Simulation summary

When Pt_i in Rb2Pt3S4 (space group Fmmm) is calculated with r2SCAN+rVV10 with HSE06 band edges, the emission width at 300 K (electron capture at charge +1) is 0.27 eV.

We ran HSE06 on W_Nb in Li8TaNb7O24 (space group R3) (site 9b, x/a = 0.17, y/b = 0.83, z/c = 0.11) and found that its emission width at 300 K (hole capture at charge 0) is 0.70 eV.

We ran r2SCAN with HSE06 band edges on C_As in orthorhombic antiperovskite Ca3AsN and found that its emission width at 300 K (electron capture at charge 0) is 0.37 eV.

We ran r2SCAN with HSE06 band edges on Si_B in Mg2(BO3)F (space group Pnma) and found that its emission width at 300 K (hole capture at charge 0) is 0.97 eV.

When V_S in 4H-stannic sulfide (space group P63mc) (Wyckoff position 2a (0, 0, 0.12)) is calculated with r2SCAN+rVV10 with HSE06 band edges (remark: further charges may be stable), the emission width at 300 K (hole capture at charge +1) is 0.45 eV.

When N on Te's site in SrCa2Te3 (space group Immm) (site 4j at 0.5 0 0.17) is calculated with r2SCAN+rVV10 with HSE06 band edges, the emission width at 300 K (electron capture at charge 0) is 0.43 eV.

We ran r2SCAN with HSE06 band edges on Ge_As in trisodium trithioarsenite (space group P213) and found that its emission width at 300 K (electron capture at charge 0) is 0.55 eV.

We ran r2SCAN+rVV10 with HSE06 band edges on Zr on Pr's site in CsPrS2 (space group R-3m) (remark: further charges may be stable) and found that its emission width at 300 K (hole capture at charge 0) is 0.32 eV.

When S_Hg in Mg3HgS4 (space group Pmn21) is calculated with r2SCAN with HSE06 band edges, the emission width at 300 K (hole capture at charge -1) is 0.55 eV.

When O vacancy in SrAl2O4 (space group P63) (site 6c at 0.09 0.37 0.51) is calculated with r2SCAN with HSE06 band edges (remark: further charges may be stable), the emission width at 300 K (hole capture at charge 0) is 0.80 eV.

We ran r2SCAN with HSE06 band edges on Cl_O in Ba2ScO3F (space group I4mm) (Wyckoff position 2a (0, 0, 0.48)) (remark: further charges may be stable) and found that its emission width at 300 K (hole capture at charge 0) is 0.60 eV.

We ran DD-RSH-CAM on Cl_i in hafnium(IV) silicate (space group I41/amd) and found that its emission width at 300 K (electron capture at charge 0) is 0.88 eV.